DFT results

Task: estimate the r²SCAN+rVV10 result for a random alloy of CdTe0.257Se0.743 (F-43m).
Answer: enthalpy of mixing 7.8 meV atom⁻¹, interaction parameter of mixing Ω_mix 0.082 eV per shared site, mass per unit volume 5.67 g cm⁻³ and deviation from Vegard's law, (V − V_Vegard)/V_Vegard -0.2 %

Q: What does DFT (r2SCAN) give for a random alloy of Sc0.233Y0.767Se (Fm-3m)?
A: The enthalpy of mixing is 11.5 meV atom⁻¹, the interaction parameter of mixing Ω_mix is 0.128 eV per shared site, the mass per unit volume is 5.65 g cm⁻³ and the deviation from Vegard's law, (V − V_Vegard)/V_Vegard is 0.6 %.